Calculated properties

Compound & Symmetry & Case & Theory & Remark & Result \\
\hline
CuNiGe$_{3}$O$_{8}$ & Cm & -2.25% isotropic strain within the (100) plane & HSE & - & longest O–neighbour distance in the first coordination sphere 2.101 Å; (100) out-of-plane strain 1.571 % \\
epsilon-iron & - & [0001], [1$\bar{1}$00] shear strain component = +0.75% & MEAM (force field) & without LO-TO splitting & maximum zone-center phonon frequency (no LO-TO splitting) 258 cm⁻¹ \\
Sc$_{2}$Al$_{3}$ & P4/m & - & GGA-PBEsol & - & calculated E$_{gap}$ 0.0 eV \\
tetragonal silicon disulfide & I$\bar{4}$2d & +1.6% (100) biaxial strain, out-of-plane dimension fixed & r²SCAN & - & mean nearest-neighbour (NN) spacing 2.141 Å; shortest center-to-vertex distance in the Si coordination polyhedron 2.140 Å; longest Si–neighbour distance in the first coordination sphere 2.144 Å \\
CrMoIr8 & P4/m & - & PET-OMat-S (machine-learned potential) & - & formation energy -0.2 eV atom⁻¹ \\
K$_{2}$Ca$_{2}$I$_{5}$Br & Amm2 & - & HSE & - & cell volume per atom 40 Å³/atom \\
MgTe (magnesium telluride) & R$\bar{3}$m & - & r²SCAN+D3(BJ) & without LO-TO splitting & maximum zone-center phonon frequency (no LO-TO splitting) 261 cm⁻¹ \\
Pt$_{5}$Al$_{3}$ & Cmmm & - & GGA-PBEsol & - & Debye temperature Θ$_{D}$ from the average sound velocity 320.6 K \\
SrCd3C4N8 & R-3m & - & WC & doubtful: it includes the strain energy of another functional's geometry & formation energy -0.2 eV atom⁻¹ \\
CuGeP$_{2}$ & I$\bar{4}$2d & +2% isotropic strain within the (001) plane & HSE & - & lowest zone-center optical phonon frequency (negative if imaginary) 99.83 cm⁻¹ \\
NbO (niobium monoxide) & Pm$\bar{3}$m & +2% isotropic strain within the (110) plane & r²SCAN+D3(BJ) & - & average DOS within approximately ±0.2 eV of the Fermi level 0.351 states/eV per atom; strain energy 14.91 meV per atom; mean in-plane stress (negative in compression) 9.440 GPa \\
ScAsO4 & Cmmm & - & LAK & - & formation energy -2.4 eV atom⁻¹ \\
Li3H2F & Immm & - & r²SCAN & - & calculated E$_{gap}$ 5.1 eV \\
HgIO2P & P2_1/m, no. 11 & - & rVV10 & doubtful: it relaxed to a cell whose proportions differ from the given one's by over 8% & cell volume per atom 21 Å³/atom \\
Sr2RuZnO6 & C2/m & - & MACE-MPA-0 (machine-learned potential) & - & formation energy -2.0 eV atom⁻¹ \\
Ti$_{2}$VSi$_{3}$ & Amm2 & - & GGA-PBEsol & - & formation energy -0.6 eV atom⁻¹ \\